Calculated properties

Compound, Space group, Case, Theory, Remark, Result
amorphous In2O3, -, "In atom (bonded to 6 O at 2.10 to 2.36 Å), defect-free, quenched sample 5", DFT (r2SCAN), "such values missed their lab check, which had only other elements; a learned potential made the glass", ¹¹⁵In C_Q 255 MHz; EFG asymmetry parameter η 0.83
hydrolysis of the Ge-Ge bond in Ge(GeH3)(OH)2-GeH3 (a cluster model of germanium) in aqueous solution, -, "4 further explicit waters, in pure water, associative path", r2SCAN-D4/SMD//B3LYP-D4, this method missed its lab check; the change with temperature is unreliable; ωB97M-V's barriers for Ge and SiGe are far above those from measured etch rates, decadic logarithm of the Eyring–Polanyi rate per bond in s⁻¹ at 80 °C in neat water -6.2; decadic logarithm of the Eyring–Polanyi rate per bond in s⁻¹ at 160 °C in neat water -4.6
beta-Si3N4 (0001) surface bearing 6.0 NH2 and 6.0 NH per nm², -, "etch step (*N)2(*NH)Si(NH2) + HBr(g) → (*N)2(*NH)SiBr + NH3(g) (HBr replacing NH2), 1.50 nm² cell", rev-vdW-DF2//r2SCAN+rVV10, r2SCAN+rVV10 missed its lab check on barriers; a higher saddle may lie on the way; the saddle covers only a later part of the step, ΔE‡ relative to the adsorbed state 1.78 eV
a-HfO2 (6.7 OH/nm²), -, "C atom (in a molecule with no bond to the surface; bonded to H, 2 C and Ru; one of 8 alike) of intact adsorbed Ru(EtCp)2, coverage 0.84 per nm²", PBEsol ΔSCF on r2SCAN+rVV10 geometries, "not checked against measurements; one small patch, and a learned potential made the glass", "core-level C 1s binding-energy shift (relative to C bonded to H, 2 C and Ru in gaseous Ru(EtCp)2, a mean over 8 such atoms) -0.73 eV"
clean Cu(100), -, "band of the antisymmetric Si-C stretch of CH3 bonded to Si (mixed with the rock of CH3 bonded to Si; 2 modes per cell) at the reacting site after the step SiMe3(NMe2) → SiMe3* + NMe2*, 1.0 nm² cell", rev-vdW-DF2, not checked against measurements; the product may have lower forms, IR intensity per cell with the field normal to the surface 0.0 km/mol
(110) facet of NiF2, -, "reaction Ni* + 2 F* + pyridine(g) → Ni vacancy + NiF2(py)(g) (py = pyridine) at a top Ni atom (originally bonded to 5 F), 1.20 nm² cell", RPBE//r2SCAN+rVV10, not checked against measurements, net reaction energy per atom removed 1.73 eV
α-cristobalite SiO2(101) surface with 4.9 single silanol groups per nm², -, "band of the O-H stretch of OH bonded to Si (the higher in wavenumber of 2 such; one mode per cell) at the reacting site before the step La-O-H* + HfCl4 → La-O-HfCl3* + HCl (earlier: LaCp3 binds at O-H and loses Cp as CpH, then H2O replaces the grafted group's Cp with OH, releasing CpH (twice)), 1.6 nm² cell", r2SCAN+rVV10, "such values missed their lab check in r2SCAN+rVV10; other bonds also changed, which the equation doesn't show", harmonic vibrational wavenumber ν̃ 3837 cm⁻¹; ν_anh (Morse estimate) 3652 cm⁻¹; harmonic wavenumber ν̃ of the deuterated analogue (D instead of H) 2794 cm⁻¹
third transition state in the aqueous cleavage of the Si-N bond of Si(NH2)2-NH in the ring Si(NH2)2NH(SiH2NH)3 (a cluster model of silicon nitride) by F⁻, -, "3 further explicit waters, etchant at 1 mol/L, associative path; at this point: Si-N breaks", ωB97M-V/SMD//B3LYP-D4, -, Wiberg bond order (WBO) of the silicon–nitrogen bond to the leaving group 0.16; IAO-derived charge of the silicon center 1.80 e; charge of the departing N atom in the intrinsic atomic orbital basis -1.01 e
dimerized Si(100) (2×1) with a single Cl chemisorbed on every dimer atom, -, "one impact of a neutral 25 eV Ne atom, incident along the normal, aimed at a point 0.1 Å from the highest Si atom, on a line that passes 0.75 Å from Cl 1.9 Å above the top and 0.10 Å from Si at the top, slab at 0 K, depths below the host's highest atom, negative above it", r2SCAN molecular dynamics, "one trajectory, not a mean", E_kin of the slab at 0.8 fs 0.00 eV; E_kin of the slab at 5 fs 0.00 eV; E_kin of the slab at 9.3 fs 0.02 eV; E_kin of the slab at 13.9 fs 0.96 eV; E_kin of the slab at 16.3 fs 3.33 eV; E_kin of the slab at 20.5 fs 9.70 eV
Ni2Si, Pnma, "free-standing 0.76 nm diameter [001] nanowire, 30 atoms per repeat, as Ni20Si10", RPBE on rescaled r2SCAN geometries, this method missed its lab check on elements' work functions, workfunction ϕ 4.54 eV
alpha-Al2O3, -, "gold substitutional on aluminum, charge 0, spin 1, about C3 symmetry", PBEsol on HSE06 geometries, -, net spin magnetization summed over all Al sites 0.01 electrons; net spin magnetization summed over all Au sites 0.89 electrons; net spin magnetization summed over all O sites 1.10 electrons
amorphous In-Zn oxide (In:Zn = 2:1), -, "Zn atom (bonded to 3 O and 1 H; to 4 O without the defect; 1.62 Å from the defect) at an O vacancy holding two H (charge 0; as two H on metals; the missing O was bonded to 1 In and 2 Zn; nearest metals Zn at 2.0 Å, In at 2.1 Å, Zn at 2.3 Å, In at 3.4 Å and In at 3.4 Å)", DFT (r2SCAN), such values missed their lab check; a learned potential made the glass, ⁶⁷Zn C_Q 24.6 MHz; EFG asymmetry parameter η 0.79
cubic Y2O3, -, "silicon–zirconium defect pair (Si_{Y}–Zr_{Y}), charge +1, spin 1/2, on the Y site with 6 O at a mean 2.28 Å and the Y site with 6 O at a mean 2.28 Å, about C1 symmetry, nucleus: Zr with 6 O at 2.05 to 2.76 Å, part of the defect and with the most spin", PBEsol on HSE06 geometries, this charge is never the stable one, integrated spin magnetization in the atom's Voronoi volume 0.388 electrons
amorphous In-Ga-Zn-O (In:Ga:Zn = 2:3:1), -, "H atom (neighbours Ga at 1.52 Å (which has 3 O), In at 2.14 Å (5 O); nearest O at 2.40 and 2.44 Å; H at 2.24 Å) at an O vacancy holding two H (charge 0; as two H on metals; the missing O was bonded to 2 In and 2 Ga; nearest metals Ga at 2.2 Å, In at 2.3 Å, In at 2.4 Å, Ga at 2.5 Å and In at 3.4 Å)", HSE06 on r2SCAN geometries, "such values missed their lab check, which had only other elements; a learned potential made the glass", quadrupolar coupling C_Q(²H) 0.109 MHz; EFG asymmetry parameter η 0.06
P, Cmce, "black-phosphorus-type structure, axes a < c < b, in tension along [001], other stresses relaxed", r2SCAN+rVV10, -, lateral strain normal to both the tensile axis and [100] at 30% elongation -7.4 %; lateral strain normal to both the tensile axis and [100] at 32.5% elongation -10.3 %
perovskite CaTiO3 with 4 La for Ca and 4 Sc for Ti in 8 formula units, -, "one quasi-random cell, stress-free, space group P1, pseudocubic axes a ≤ b ≤ c", r2SCAN+rVV10, not checked against measurements, a 3.930 Å; cell parameter along the b axis 3.938 Å; unit-cell dimension c 3.938 Å; formula-unit volume 60.93 Å3
interstitial Ir atom in a-SiOₓ (x = 1.5), -, "charge 0, mean over cells' lowest sites", r2SCAN+rVV10 on r2SCAN geometries, not checked against measurements; the glass is a bond-switching model, E_sol vs. bulk Ir 1.17 eV; insertion energy relative to an isolated Ir atom -6.40 eV
TaB2, P6/mmm, "carbon in an interstitial position, most stable site, C next to 2 B, host B displaced off the lattice sites, C taken from CH4 with release of H2", DFT (r2SCAN), "not checked against measurements; the real crystal is probably full of vacancies, unlike this ideal one", energy of solution ΔE_sol (ZPE not included) 6.98 eV; heat of solution with zero-point correction 6.45 eV
MoP, P-6m2, "vacancy-mediated silicon diffusion, on Mo's site, paired with a vacancy of Mo, rich limits set by the pure elements or spontaneous vacancies, ignoring other compounds", DFT (r2SCAN), this method missed its lab check; a structure wasn't relaxed in its final electronic state; diffusion in real samples may be far faster, Q with thermal equilibrium vacancies (Mo-rich limit) 5.15 eV; Q with thermal equilibrium vacancies (P-rich limit) 3.73 eV
Mo, Im-3m, "randomly distributed substitutional I on Mo sites, 6.0 per 100 lattice sites, atoms at rest, averaged over directions", PBEsol + Kubo-Greenwood, -, ρ_0 48.1 uOhm cm; concentration-normalised residual resistivity of the defects 8.0 μΩ cm per % of sites
o-Hf0.5Zr0.5O2(100) on a-Al2O3, -, Al atom (bonded to 5 O at 1.82 to 2.02 Å; 2.9 Å from the defect's centre; 2.3 Å into the amorphous Al2O3 from the interface) at interstitial O (charge 0; 4.1 Å into the amorphous Al2O3 from the interface) in a stack, HSE06 ΔSCF, atoms' shifts narrowly missed their lab check; one small model of the interface; the alloy is an ordered stand-in; a lower structure may be missing; the frozen core made Al's shifts 12% off in test molecules, Al 2p chemical shift relative to the same atom in the absence of the defect -0.06 eV
Si–Ge bond cleavage in SiH2(GeH3)-GeH3 (a cluster model of SiGe) by OH⁻ in aqueous solution, -, "6 further explicit waters, etchant at 1 mol/L, associative path", r2SCAN-D4/SMD//B3LYP-D4, this method missed its lab check, "Gibbs free energy of the reactant complex relative to the separated reactants at 25 °C 29.4 kJ mol⁻¹; first transition-state free energy referenced to the reactants at infinite separation (silicon–oxygen bond formation, 25 °C) 54.6 kJ mol⁻¹; free energy of intermediate 1 (adduct) at 25 °C with respect to the separated reactants 28.1 kJ mol⁻¹; Gibbs free energy of TS2 (Si–Ge bond cleavage) relative to the separated reactants at 25 °C 54.2 kJ mol⁻¹; ΔG of the second intermediate vs. separated reactants (bond broken, new group bound to the center, 25 °C) 18.9 kJ mol⁻¹; relative Gibbs energy of the third transition state (hydrogen transfer, 25 °C, separated reactants = 0) 16.4 kJ mol⁻¹"
VN, P-6m2, "interstitial Cl, Cl takes a site of N and pushes that atom out, under 1 bar of Cl2, if no compound forms", r2SCAN+rVV10 on rescaled r2SCAN geometries, "not checked against measurements; the lowest interstitial has a host atom off its site, which may take a high barrier to reach; in the undisturbed crystal it would dissolve less, bind to vacancies much more strongly and perhaps move faster; the small cell strains the interstitial, raising its energy", "log₁₀ c_eq (dissolved Cl atoms per host atom, T = 100 °C) -121.0; log₁₀ c_eq (dissolved Cl atoms per host atom, T = 400 °C) -69.2; log₁₀ c_eq (dissolved Cl atoms per host atom, T = 800 °C) -45.1"
Os, P63/mmc, "V replacing Os at the I_2 fault, (0001) plane,", PBEsol on r2SCAN geometries, not checked against measurements, "E_seg at the site nearest the fault plane, negative for binding -0.028 eV"
"Si-N bond breaking by H2O (H3PO4-assisted, aqueous, Si3N4 cluster model Si(NHSiH3)(NH2)2-NH2)", -, "3 further explicit waters, etchant at 1 mol/L, associative path", ωB97M-V/C-PCM//B3LYP-D4, this method missed its lab check, "ΔG‡ of TS2 (2 H transfers) measured from the separated reactants at 25 °C 8.1 kJ mol⁻¹; G_rel of intermediate 2 (adduct, 25 °C, reference: reactants at infinite separation) -45.9 kJ mol⁻¹; G(INT3, adduct) − G(separated reactants) at 25 °C -41.3 kJ mol⁻¹"
In-Ga-O in the amorphous phase (In:Ga at. ratio 1:1), -, "In atom (bonded to 6 O; 3.52 Å from the defect) at an O vacancy holding two H (charge +2; as one H on metal and a hydroxyl; the missing O was bonded to 3 In and 1 Ga; nearest metals In at 2.0 Å, In at 2.2 Å, Ga at 2.4 Å, In at 2.8 Å and In at 3.8 Å)", LAK on r2SCAN geometries, "such values missed their lab check, which had only other elements; a learned potential made the glass", ¹¹⁵In C_Q -97 MHz
"BPSG (Si28B6P4O75 model, Si:B:P = 14:3:2)", -, "reaction Si-O + CH3OH → Si-OCH3 + H-O of one molecule with one Si-O bond, at one 1.6 Å bond picked as typical, with the attacked Si bonded to 4 O, and the leaving O to 2 Si at an angle of 138° to the bond", transition-state theory on r2SCAN+rVV10, not checked against measurements; the glass is a bond-switching model; a higher saddle may lie on the way; no tunnelling or back reaction, "common logarithm of the preexponential factor A in s⁻¹ (T = 25 °C, zero-point contribution included) 14.7; common logarithm of the rate constant in s⁻¹ at T = 400 °C, given a molecule neighboring the bond 1.7; log10 of the reaction rate per bond in s⁻¹ at 400 °C, in equilibrium with the gas at 1 bar -9.1; common logarithm of the preexponential factor A in s⁻¹ (T = 400 °C, zero-point contribution included) 13.6; common logarithm of the rate constant in s⁻¹ at T = 900 °C, given a molecule neighboring the bond 6.4; log10 of the reaction rate per bond in s⁻¹ at 900 °C, in equilibrium with the gas at 1 bar -3.5"
beta-Ga2O3, C2/m, "tin–vacancy defect pair (Sn_{Ga}–V_{Ga}), charge 0, spin 1, on the Ga site with 4 O at a mean 1.84 Å and the Ga site with 4 O at a mean 1.84 Å, about C2h symmetry, nucleus: O with 4 Ga at 1.88 to 2.10 Å, 2.77 Å from the atom with the most spin, mean of 4 alike", DD-PBE0 on HSE06 geometries, -, ¹⁷O A_iso -1.94 MHz; electron–nuclear dipolar coupling constant T for ¹⁷O (A∥ = A_iso + 2T) -2.15 MHz; ¹⁷O C_Q -2.30 MHz; integrated spin magnetization in the atom's Voronoi volume 0.022 electrons
H interstitial near the nitrided SiO2/4H-SiC interface on the polar (0001) and (000-1) faces, -, "0.2 Å into the amorphous SiO2 from interface 2, the C face, (000-1), of 4H-SiC against nitrided SiO2, bonded to 1 N at charge +1, bonded to 1 C at charge -1", TASK, one site in one model; includes a wider rearrangement of the stack; its rebonding leaves an atom further out short of a bond; the same calculation in HSE06 missed its lab check, Fermi level above the 4H-SiC VBM at which charge states +1 and -1 have equal formation energy 1.10 eV
hexagonal 2H-MoS2 (P63/mmc) with Mo sites 4.17% occupied by Re (7.7×10²⁰ dopants/cm³), -, "bulk layered crystal, periodic array of neutral dopants, at the undoped r2SCAN+rVV10 lattice, no spin-orbit coupling", TASK on r2SCAN+rVV10 geometries, not checked against measurements, no. of mobile electrons per dopant atom 1
hexagonal La2O3, P-3m1, "carbon substitutional on oxygen, charge 0, spin 1, on the O site with 6 La at a mean 2.73 Å, about C2h symmetry, nucleus: O with 4 La at 2.34 to 2.44 Å, 5.07 Å from the atom with the most spin, mean of 4 alike", r2SCAN on HSE06 geometries, in a test radical the isotropic part was over 25% off the all-electron value, ¹⁷O A_iso -2.13 MHz; electron–nuclear dipolar coupling constant T for ¹⁷O (A∥ = A_iso + 2T) -0.82 MHz
gaseous Cr(CO)4(NMe3), -, name: tetracarbonyl(trimethylamine)chromium, G0W0@ωB97X-D3(BJ)//ωB97X-D3(BJ), not checked against measurements, "negative of the energy of occupied level 13 relative to vacuum, counted from the highest, degenerate levels grouped 15.3 eV; negative of the energy of occupied level 14 relative to vacuum, counted from the highest, degenerate levels grouped 15.6 eV; negative of the energy of occupied level 15 relative to vacuum, counted from the highest, degenerate levels grouped 17.1 eV; negative of the energy of occupied level 16 relative to vacuum, counted from the highest, degenerate levels grouped 17.5 eV; negative of the energy of occupied level 17 relative to vacuum, counted from the highest, degenerate levels grouped 17.7 eV; negative of the energy of occupied level 18 relative to vacuum, counted from the highest, degenerate levels grouped 18.2 eV"